First-principles data

| Crystal | Symmetry | Functional | Result |
|---|---|---|---|
| Hf2FeCoIr2Ga2 | P-4m2 | DFT (r2SCAN) | C$_{11}$ 278 GPa; C$_{12}$ 71.0 GPa; C$_{13}$ 115 GPa; C$_{33}$ 230 GPa; C$_{44}$ 99.6 GPa; C$_{66}$ 33.0 GPa |
| TaIrPd$_{2}$ | Amm2 | DFT (r2SCAN) | C$_{44}$ 128 GPa; C$_{55}$ 71.3 GPa; C$_{66}$ 92.5 GPa |
| Y$_{5}$Mg | Cm | DFT (r2SCAN) | 4d-projected local density of states at the Fermi level per eV per yttrium atom 0.98 |
| LaRh3Pt2 | P6/mmm | DFT (r2SCAN) | color coordinate L* 83; colour parameter a* 2; CIELAB b* (+ yellow, − blue) 3; CIELAB chroma C* 4 |